With DFT-PBEsol, we obtain for rhombohedral ordered Sc0.4Ga0.2Al0.4N (R-3m) (same cell size and shape as Sc2InAl2N5) a computed energy gap of 0.7 eV.